* gas-phase oxidative addition of CH3CH2I at Rh(hfac)(CO) to form Rh(C2H5)(hfac)I(CO), hfac: hexafluoroacetylacetonate: ωB97X-D3(BJ) Hirshfeld charge on the Rh in the product 0.40 e
* the gas-phase oxidative addition Rh(Me-amd)(CO)2 + H2O → RhH(Me-amd)(OH)(CO)2, Me-amd: N,N'-dimethylacetamidinate: ωB97X-D3(BJ) (remark: a species has a lower, rearranged form) Hirshfeld charge on the Rh in the product 0.42 e